GeSe2 in the amorphous state, reaction Ge-Se + H2S → Ge-SH + H-Se of one molecule with one Ge-Se bond, at one 2.38 Å Ge–Se bond picked for a low product, with the attacked Ge bonded to 4 Se, and the leaving Se to 2 Ge at 81° to the bond, before the molecule arrives / r2SCAN+rVV10 (remark: a learned potential made the glass) / Bader charge of the attacked Ge: 0.98 e / Bader charge of the leaving Se: -0.49 e
short-circuited Pt(111)/wurtzite AlN(0001)/Pt(111) capacitor, 8 cation planes thick, fcc Pt strained to fit the film, abrupt single-domain model, with 1/3 N added for each outermost cation at its top interface, at the bottom electrode / PBEsol with a finer k-mesh on r2SCAN+rVV10 geometries (remark: the same calculation in r2SCAN+rVV10 missed its lab check; an electrode reconstructed; includes any change in the interface's bonding) / change in the electron barrier on polarization switching (pointing away from the electrode minus toward it): -0.03 eV
clean MgO(100) surface, ordered monolayer of the sulfonic acid C8H18O3S (R-SO3H → RSO3* + H*, R = octyl, H* on a surface anion), coverage 3.79 molecules nm⁻², 1 per surface cell / optB88-vdW on rev-vdW-DF2 geometries (remark: this kind of calculation missed its lab check; such changes were mostly too negative) / change in work function on coating (the step in the vacuum level, with no band bending): 0.82 eV
β polymorph of Ga2O3 (C2/m) with 6.3×10²⁰ cerium atoms per cm³ in place of 1.67% of its gallium atoms, charge-neutral periodic doping, site bonded to 6 oxygen atoms, cell fixed to the undoped r2SCAN lattice, no spin-orbit interaction / DFT-r2SCAN (remark: the same calculation in HSE06 missed its lab check; dopant states pin the Fermi level, so the carrier count is an estimate) / calculated change in the band gap on doping (between the host-like band edges): 0.073 eV
a-Ga-Zn-O (cation ratio Ga:Zn = 1:2), O atom (bonded to 1 Ga and 3 Zn at 1.89 to 2.29 Å), non-defective cell, melt-quench realization 4 / HSE06 on r2SCAN geometries (remark: such values missed their lab check; a learned potential made the glass) / quadrupole coupling C_Q of ¹⁷O: 2.96 MHz
β-Si3N4(0001) functionalized with NH2 at 6.0/nm² and NH at 6.0/nm², band of the symmetric N-H stretch of weakly hydrogen-bonded NH2 bonded to Hf and Si (one mode per cell) at the reacting site after the step N-H* + Hf(NMe2)4 → N-Hf(NMe2)3* + HNMe2, in-plane cell area of 1.5 nm² / r2SCAN+rVV10 (remark: the product may have lower forms) / mean length of the stretching bonds: 1.017 Å / Cartesian force constant between the bond's two atoms (along the bond): 39.7 eV/Å² / hydrogen-bond length from H to C: 2.55 Å
monoclinic hafnium(IV) oxide (space group P21/c), pair made of a lutetium atom occupying a hafnium lattice site and an aluminum atom occupying a hafnium lattice site, charge -1, spin 1/2, about C1 symmetry, nucleus: Hf with 7 O at 2.02 to 2.30 Å, 2.14 Å from the atom with the most spin / DFT-HSE06 (remark: this charge is never the stable one; the isotropic part lacks core polarization) / isotropic ¹⁷⁷Hf hyperfine coupling a: -23.4 MHz / axial ¹⁷⁷Hf hyperfine coupling b (A∥ = a + 2b): 0.91 MHz
non-crystalline In–Ga–Zn oxide with [In]:[Ga]:[Zn] = 2:1:1, O atom (bonded to 2 Ga and 2 Zn; 2.83 Å from the defect) at an O vacancy with one H 2.1 Å away (charge -1; as H on metal; the missing O was bonded to 2 Ga and 1 Zn; the metals nearest to the vacant site are Ga at 1.6 Å, Zn at 1.9 Å, Ga at 1.9 Å, Ga at 2.7 Å and Zn at 3.4 Å) / HSE06 on r2SCAN geometries (remark: such values missed their lab check; a learned potential made the glass; it may ionize in a larger cell; metals trap two of the electrons, and in HSE06 such forms are almost never as stable as charge +1) / quadrupole coupling C_Q of ¹⁷O: 2.88 MHz
BAs (space group F-43m) doped with 5.7×10²⁰ cm⁻³ Cd occupying 1.56% of the B sublattice, neutral dopants in a periodic supercell, undoped r2SCAN lattice parameters, without SOC / DFT-r2SCAN (remark: not checked against measurements; its carriers are neither clearly free nor bound) / shift of the conduction band edge on doping (aligned at the host's cores): 0.032 eV / spectral weight kept by the conduction band edge: 97 % / share of the conduction band edge on Cd: 0.9 %
S_O defect near the amorphous Al2O3/1L MoS2 interface, 6.6 Å into the amorphous Al2O3 from interface 1, at a site bonded to 3 Al, Fermi level at the VBM of monolayer MoS2, against orthorhombic S8 and O2 molecules / HSE06+D3(BJ) (remark: one site in one model; not checked against measurements) / formation energy (charge +1): 3.89 eV / formation energy (charge 0): 3.82 eV
an N dangling bond (backed by two Si and one Ga) with added H near the interface of Si3N4 on the polar faces of GaN, 1.3 Å into the amorphous Si3N4 from interface 1, the Ga face, (0001), of GaN against Si3N4 / DFT-r2SCAN (remark: one site in one model; this method missed its lab check) / N-H bond length (charge state 0): 1.047 Å / harmonic N-H stretch wavenumber (charge state 0): 2939 cm-1 / anharmonic N-H stretch wavenumber (charge state 0): 2607 cm-1 / harmonic N-D stretch wavenumber (charge state 0): 2147 cm-1 / anharmonic N-D stretch wavenumber (charge state 0): 1975 cm-1
OOH on O-precovered Ru(0001) (11.8 O/nm²), in-plane cell area 1.02 nm² / rev-vdW-DF2 (remark: an adsorbed state may be short-lived) / net Bader charge on the adsorbate: -0.43 e / work function change on adsorption: -0.34 eV / highest harmonic wavenumber of the adsorbate: 3561 cm-1
N on Si's site with added H near the interface of HfO2 on Si(001), 2.1 Å into the Si from interface 1, the upper (001) face of Si against HfO2 / DFT-r2SCAN (remark: one site in one model; its depth differs with its charge; includes a wider rearrangement of the stack; not checked against measurements) / binding energy (positive if bound) relative to interstitial H 7.9 Å into the Si (Fermi level at the VBM of Si): 1.73 eV
Au(100) surface carrying 0.7 adsorbed hydrogen atoms per nm², with no termination before adsorption, removal of one surface atom as AuH(g), surface area of 1.34 nm² per cell / rev-vdW-DF2//r2SCAN+rVV10 (remark: not checked against measurements; an upper bound) / removal energy (at the easiest site found, with any ligands taken from the surface): 2.76 eV
H-free amorphous silicon oxycarbide (9% C) with one extra Ir atom, q = +3, E_F = E_g/2 above the VBM, average of the lowest-energy sites of all cells / DFT-r2SCAN (remark: not checked against measurements; the glass is a bond-switching model) / solution energy (against bulk Ir): 8.48 eV / solution energy (against a free Ir atom): 1.37 eV
Ir(acac)(CO)2 on the H-precovered Ir(211) slab, 5.5 H nm⁻², 1.82 nm² cell, acac: acetylacetonate / optB88-vdW//rev-vdW-DF2 (remark: the same calculation in rev-vdW-DF2 missed its lab check on clean surfaces; an adsorbed state may be short-lived) / adsorption energy (negative if bound): -2.71 eV / change in adsorption energy from the clean surface (positive if weaker): 1.53 eV
non-crystalline In–Ga–Zn oxide with [In]:[Ga]:[Zn] = 3:2:1, O atom (bonded to 2 In and 1 Ga; 2.77 Å from the defect) (the higher in coupling of 2 such) at an O vacancy (charge +2; the missing O was bonded to 2 In and 1 Ga; nearest metals Ga at 2.1 Å, In at 2.4 Å, In at 2.4 Å, In at 3.5 Å and Ga at 3.7 Å) / DFT-r2SCAN (remark: such values missed their lab check; a learned potential made the glass) / quadrupole coupling C_Q of ¹⁷O: 5.32 MHz / field-gradient asymmetry η: 0.71
otherwise H-covered Si(110), band of the rock of CH3 bonded to Ga (the 2nd highest in wavenumber of 3 such; 2 modes per cell) at the reacting site after the step Ga(CH3)3(g) → Ga(CH3)2* + CH3* (at two bonded surface atoms (bare Si and bare Si)), 1.3 nm² cell / r2SCAN+rVV10 (remark: the product may have lower forms) / harmonic wavenumber of the band's lowest mode: 690 cm-1 / harmonic wavenumber of the band's highest mode: 694 cm-1
amorphous In-Ga-Zn oxide (In:Ga:Zn = 1:1:4), O atom (of a hydroxyl; neighbours Zn at 1.99 Å (which has 4 O), Ga at 2.01 Å (4 O), Zn at 2.25 Å (4 O); H at 0.992 Å; 0.99 Å from the defect) at interstitial H (charge +1; as a hydroxyl; nearest metals Zn at 2.4 Å, Ga at 2.4 Å, Zn at 2.6 Å, In at 2.7 Å and Ga at 3.3 Å) / LAK with a full core hole on r2SCAN geometries (remark: such values missed their lab check; a learned potential made the glass; includes a lasting rearrangement of the glass) / shift of the onset of the O K-edge absorption (relative to the same atom without the defect): 1.98 eV / shift of the centroid of the O K-edge absorption (relative to the same atom without the defect): 0.76 eV
chlorine-terminated Ge(001)-2×1 surface, reaction P(SiH3)3(g) + Cl* → P(SiH3)2* + SiH3Cl(g) (exchange with a surface group; the two bonds swap partners) at a surface Ge atom, A = 2.56 nm² per surface cell / r2SCAN+rVV10 (remark: not checked against measurements; includes a rearrangement after desorption) / overall barrier (largest rise from any state to a later one, desorption included): 0.64 eV
the first transition state in the aqueous cleavage of the Si-H bond of Si(SiH3)2(OH)-H (a cluster model of silicon) by F⁻ with NH4⁺, 3 further explicit waters, etchant at 1 mol/L, its parts already together, associative path; at this point: Si-F forms / B3LYP-D4/C-PCM / Si-H distance (bond to the leaving group): 1.529 Å / magnitude of the imaginary frequency: 38 cm-1 / Si-F distance (forming bond): 2.068 Å / angle between the forming bond and the bond to the leaving group: 176 degrees
GaAs (F-43m) with a substitutional tin concentration of 1.4×10²¹ cm⁻³ (6.25% of the arsenic sublattice), periodic charge-neutral doping, pristine r2SCAN lattice constants / DFT-r2SCAN (remark: not checked against measurements) / calculated change in the band gap from the dopants' lattice strain alone: -0.133 eV
Pca2₁ ZrO2 with 6.25% Tm on cation sites, compensated by vacancies on 1.56% of O sites, fully relaxed, one Zr30Tm2O63 special quasirandom structure (SQS), single-domain, x_1 along the long axis and x_3 along P, with P referenced to fluorite / DFT-HSE06 (remark: not checked against measurements) / elastic constant C44: 83 GPa / elastic constant C55: 71 GPa / elastic constant C66: 108 GPa
one Cu adatom on the Ti(0001) surface biaxially compressed by 3% / r2SCAN+rVV10 (remark: not checked against measurements; the clean slab's structure differs between functionals) / hopping diffusion barrier in the easiest direction: 0.002 eV
W at the Ir(111)/N-terminated wurtzite AlN(000-1) coincidence interface, one impurity atom per 0.77 nm², near-coincidence match of 4:3 surface cells, in-plane rotation 30°, misfit accommodated by straining AlN 1% and 1% / RPBE (remark: not checked against measurements; an idealized interface, with no sites tried inside the AlN) / segregation energy from a substitutional site in bulk Ir (negative if bound) (most stable site): -0.10 eV
4H-SiC (space group P63mc), Ir on Si's site, 4H polytype, charge -1, spin 1, on the hexagonal site of Si, about Cs symmetry / DD-PBE0 on HSE06 geometries (remark: the ground state is unsure) / net spin on all the C atoms: 0.78 electrons / net spin on all the Ir atoms: 0.78 electrons / net spin on all the Si atoms: 0.44 electrons
a-In-Ga-Zn-O (In:Ga:Zn = 2:3:1) containing an H_i defect, 174-atom cell, configuration 6, Fermi energy at the conduction band edge, ½H2 reference / HSE06 (relaxed in HSE06) (remark: a learned potential made the glass; not checked against measurements) / formation energy at the most stable site (charge +1): -1.07 eV
rhenium (space group P63/mmc), freestanding 0.48 nm thick membrane with (10-10) surface orientation, made, 4 atomic layers, Re termination top and bottom, bulk-truncated d_12 = 0.80 Å / DFT-r2SCAN (remark: not checked against measurements) / excess energy over the bulk crystal (0 K): 1.170 eV/atom / excess energy per nominal surface area (0 K): 3.05 J/m²
surface reaction SiClF_ads → SiF_ads + Cl_ads on CoSi2(110), Co/Si termination / harmonic transition-state theory on rev-vdW-DF2 (remark: this method missed its lab check on barriers) / log10 of the forward rate constant in s⁻¹ (200 °C): 9.0 / log10 of the forward rate constant in s⁻¹ (300 °C): 9.7 / log10 of the forward rate constant in s⁻¹ (400 °C): 10.1 / log10 of the backward rate constant in s⁻¹ (300 °C, per site at unit coverages): 6.4
amorphous In-Ga-Zn oxide (In:Ga:Zn = 10:1:1), O atom (bonded to 4 In; 3.77 Å from the defect) (the higher in coupling of 2 such) at an O vacancy with one H 3.3 Å away (charge -1; as H on metal; the missing O was bonded to 2 Ga and 1 Zn; the metals nearest to the vacant site are Ga at 1.6 Å, In at 2.0 Å, Ga at 2.2 Å, Zn at 3.3 Å and In at 3.7 Å) / HSE06 on r2SCAN geometries (remark: such values missed their lab check; a learned potential made the glass; it may ionize in a larger cell; metals trap two of the electrons, and in HSE06 such forms are almost never as stable as charge +1; includes a lasting rearrangement of the glass) / quadrupole coupling C_Q of ¹⁷O: 2.29 MHz
bare Cu(100), ordered monolayer of the thiol C11H25NS (R-SH → RS* + ½ H2, R = 11-aminoundecyl) / optB88-vdW on rev-vdW-DF2 geometries (remark: not checked against measurements; without the metal adatoms that real thiolates bind; a small difference, which magnifies errors) / reaction energy per added molecule (on going from 3.94 to 4.51 per nm², negative if favourable): -2.5 eV / reaction energy per added molecule (on going from 4.51 to 5.26 per nm², negative if favourable): -3.0 eV
gaseous IrCl3(NH2), name: amidotrichloroiridium / binary-encounter-Bethe (BEB) theory on G0W0 levels//ωB97X-D3(BJ) (remark: not checked against measurements) / peak total electron-impact ionization cross section: 19.3 Å² / electron energy at the peak of the ionization cross section: 71 eV